First-principles data

Pb<sub>4</sub>SSe<sub>2</sub>Te in F222, under biaxial strain of +3% in the (110) plane / r2SCAN / strain energy E<sub>s</sub>: 14.82 meV/atom / average of the two in-plane principal stresses (tension taken as positive): 2.521 GPa
Sn<sub>2</sub>NaAs<sub>2</sub> in R-3m, [1-100] axis strained uniaxially by +1.5% / PET-MAD-S 1.6 (machine-learned potential) / strain energy E<sub>s</sub>: 0.733 meV/atom / σ<sub>uniaxial</sub> (tensile > 0): 0.583 GPa
Mg<sub>6</sub>SeS<sub>2</sub>Te<sub>3</sub> in P31m, under biaxial strain of +0.5% in the (0001) plane / MACE-MPA-0+D3(BJ) (machine-learned potential) / strain energy E<sub>s</sub>: 0.340 meV/atom / average of the two in-plane principal stresses (tension taken as positive): 0.387 GPa
beta-GaSe in P6<sub>3</sub>/mmc, [11-20] axis strained uniaxially by +2% / MACE-MPA-0+D3(BJ) (machine-learned potential) / strain energy E<sub>s</sub>: 2.371 meV/atom / σ<sub>uniaxial</sub> (tensile > 0): 1.510 GPa
AlWO<sub>4</sub> in Cmmm, under biaxial strain of +0.75% in the (001) plane / MACE-MPA-0 (machine-learned potential) (remark: doubtful: it relaxed to a cell whose proportions differ from the given one's by over 8%) / strain energy E<sub>s</sub>: 1.306 meV/atom / average of the two in-plane principal stresses (tension taken as positive): 2.584 GPa
Ir<sub>2</sub>SrB<sub>2</sub> in Fddd, under biaxial strain of +4.5% in the (001) plane / PET-OMAD-S (machine-learned potential) / strain energy E<sub>s</sub>: 42.64 meV/atom / average of the two in-plane principal stresses (tension taken as positive): 9.994 GPa
A15 PtV<sub>3</sub>, under biaxial strain of -1% in the (001) plane / PET-OMat-S (machine-learned potential) / strain energy E<sub>s</sub>: 3.611 meV/atom / average of the two in-plane principal stresses (tension taken as positive): -4.229 GPa
CuAu-ordered InCuS<sub>2</sub> in P-4m2, [110] axis strained uniaxially by +0.5% / PBEsol / strain energy E<sub>s</sub>: 0.055 meV/atom / σ<sub>uniaxial</sub> (tensile > 0): 0.206 GPa
HfZrV6Ge4 in Amm2, -2.4% biaxial strain in the (001) plane / HSE06 / strain energy E<sub>s</sub>: 18.60 meV/atom / average of the two in-plane principal stresses (tension taken as positive): -8.324 GPa
SnNiRhLaSb in P4/nmm, (100)-plane biaxial strain: -3%, cell clamped out of plane / PET-OMat-S (machine-learned potential) / strain energy E<sub>s</sub>: 30.80 meV/atom / average of the two in-plane principal stresses (tension taken as positive): -8.519 GPa
Co<sub>2</sub>C in Pnnm, [100] axis strained uniaxially by -1.5% / PET-OMAD-S (machine-learned potential) / strain energy E<sub>s</sub>: 1.163 meV/atom / σ<sub>uniaxial</sub> (tensile > 0): -2.789 GPa
Ga<sub>3</sub>In<sub>5</sub>As<sub>5</sub>Sb<sub>3</sub> in R3m, under biaxial strain of -1.2% in the (0001) plane / CHGNet 0.3.0+D3(BJ) (machine-learned potential) (remark: doubtful: it relaxed to a cell whose proportions differ from the given one's by over 8%) / strain energy E<sub>s</sub>: 0.354 meV/atom / average of the two in-plane principal stresses (tension taken as positive): -0.212 GPa
InGaMgO4 in R3m, +1.6% biaxial strain in the (0001) plane / revTPSS / strain energy E<sub>s</sub>: 4.362 meV/atom / average of the two in-plane principal stresses (tension taken as positive): 3.961 GPa
GeI3 in R-3, +1.5% biaxial strain in the (10-10) plane / rev-vdW-DF2 / strain energy E<sub>s</sub>: 0.915 meV/atom / average of the two in-plane principal stresses (tension taken as positive): 0.233 GPa
Al<sub>5</sub>As<sub>4</sub>Sb in I-4, [001] axis strained uniaxially by +1.5% / PET-MAD-S 1.6 (machine-learned potential) / strain energy E<sub>s</sub>: 1.209 meV/atom / σ<sub>uniaxial</sub> (tensile > 0): 1.057 GPa
PdPt<sub>7</sub> in Fm-3m, under biaxial strain of +1.5% in the (001) plane / PET-MAD-S 1.6 (machine-learned potential) / strain energy E<sub>s</sub>: 1.876 meV/atom / average of the two in-plane principal stresses (tension taken as positive): 1.248 GPa
Sb<sub>2</sub>AsS<sub>2</sub> in C2/m, (100)-plane biaxial strain: +4.5%, cell clamped out of plane / LDA / strain energy E<sub>s</sub>: 28.93 meV/atom / average of the two in-plane principal stresses (tension taken as positive): 4.038 GPa
TlBa<sub>2</sub>SbO<sub>6</sub> in Fm-3m, under biaxial strain of -4.5% in the (001) plane / PBEsol / strain energy E<sub>s</sub>: 56.34 meV/atom / average of the two in-plane principal stresses (tension taken as positive): -14.82 GPa
NbYSe<sub>4</sub> in C2/c, (100)-plane biaxial strain: +2.25%, cell clamped out of plane / MACE-MPA-0 (machine-learned potential) / strain energy E<sub>s</sub>: 8.380 meV/atom / average of the two in-plane principal stresses (tension taken as positive): 2.270 GPa
Hg<sub>2</sub>Cd<sub>3</sub>Se<sub>2</sub>Te<sub>3</sub> in Cm, under biaxial strain of +1.6% in the (001) plane / PBEsol (remark: doubtful: it relaxed to a cell whose proportions differ from the given one's by over 8%) / strain energy E<sub>s</sub>: 3.645 meV/atom / average of the two in-plane principal stresses (tension taken as positive): 1.201 GPa
CsCl-type RhIn in Pm-3m, -1.5% biaxial strain in the (001) plane / PET-OMAD-S (machine-learned potential) (remark: doubtful: a reported test of magnetic order or of stability may not show what is said of it) / strain energy E<sub>s</sub>: -1.084 meV/atom
SrCuTeO6 in P-31c, +1.6% biaxial strain in the (0001) plane / PET-OMat-S (machine-learned potential) / strain energy E<sub>s</sub>: 4.769 meV/atom / average of the two in-plane principal stresses (tension taken as positive): 3.296 GPa
In3Ga3P5As in P3m1, -2% uniaxial strain along [1-100] / PBEsol / strain energy E<sub>s</sub>: 3.036 meV/atom / σ<sub>uniaxial</sub> (tensile > 0): -2.035 GPa
Si<sub>5</sub>CSn<sub>4</sub> in R3m, under biaxial strain of +0.5% in the (11-20) plane / PET-OMAD-S (machine-learned potential) / strain energy E<sub>s</sub>: 0.561 meV/atom / average of the two in-plane principal stresses (tension taken as positive): 0.736 GPa
GaTi<sub>2</sub>C in R3m, uniaxial [1-100] strain of +2%, laterally clamped / SevenNet-0 (machine-learned potential) / strain energy E<sub>s</sub>: 4.158 meV/atom / σ<sub>uniaxial</sub> (tensile > 0): 4.716 GPa
GaPt<sub>5</sub>As in P4/mmm, [100], [001] shear strain component = +3% / PET-OMat-S (machine-learned potential) / strain energy E<sub>s</sub>: 2.864 meV/atom / shear component of the stress tensor: 1.886 GPa
Hg2Cd3Se4Te in Imm2, +2% biaxial strain in the (100) plane, other dimensions held / SOGGA11 / strain energy E<sub>s</sub>: 5.017 meV/atom / average of the two in-plane principal stresses (tension taken as positive): 1.459 GPa
Cu<sub>3</sub>Pd<sub>5</sub> in P4/mmm, [100], [001] shear strain component = +2.25% / MEAM (force field) / strain energy E<sub>s</sub>: 1.677 meV/atom / shear component of the stress tensor: 1.808 GPa
MgZnSe2 in P-6m2, +3% uniaxial strain along [0001] / PBEsol / strain energy E<sub>s</sub>: 3.387 meV/atom / σ<sub>uniaxial</sub> (tensile > 0): 1.549 GPa
Sr<sub>3</sub>Sb<sub>2</sub>O<sub>8</sub> in R-3m, (0001)-plane biaxial strain: +2%, cell clamped out of plane / PET-OMAD-S (machine-learned potential) / strain energy E<sub>s</sub>: 5.615 meV/atom / average of the two in-plane principal stresses (tension taken as positive): 2.758 GPa
BiPd<sub>2</sub>Te in P-6m2, [1-100] axis strained uniaxially by +1.2% / MACE-MPA-0 (machine-learned potential) / strain energy E<sub>s</sub>: 0.569 meV/atom / σ<sub>uniaxial</sub> (tensile > 0): 0.673 GPa
AlFe in Pm-3m, under biaxial strain of +0.8% in the (111) plane / SevenNet-l3i5 (machine-learned potential) / strain energy E<sub>s</sub>: 1.989 meV/atom / average of the two in-plane principal stresses (tension taken as positive): 3.334 GPa